Computed values

Calculations on Al-site Ga (GaAl) (site 2 of 2) in Fe4Al3Ge (space group P4/mmm) (substituted fraction x = 1/12) with MACE-MPA-0 (machine-learned potential) yield a ΔE_sub of 0.60 eV.

With r2SCAN, we obtain for WSnS3Te (space group Imm2) a formation energy of -0.42 eV atom⁻¹.

With r2SCAN, we obtain for a neutral Ru-on-Si antisite (RuSi) in RuCo3Si8 (space group Fmmm) (24-atom supercell, referenced to the pure elements) a defect formation energy of 0.64 eV.

With MS1, we obtain for the (110) surface of MoGeO4 (space group I41md) (6.8 Å film) a VBM depth below vacuum of 5.78 eV.

Calculations on the (100) Mg5Sb surface (space group Cmmm) (4.4 Å thick film) with HSE06 yield a calculated band gap of 0.00 eV.

Calculations on P-site C (CP) in ZnSnPSb (space group I2_12_12_1) (substituted fraction x = 1/8) with PBEsol yield a ΔE_sub of 2.78 eV.

Calculations on a neutral vanadium monovacancy (v_V) in TaVN (space group P3m1) (calculated in a cell of 27 atoms) with r2SCAN yield a mean outward NN displacement Δr around the defect of 0.095 Å and a greatest distance moved by any host atom of 0.098 Å.

With LDA, we obtain for VPt6Pd (space group P4/mmm) a near-Fermi-level density of states (DOS, window half-width ≈ 0.4 eV) of 1.109 states/eV per atom.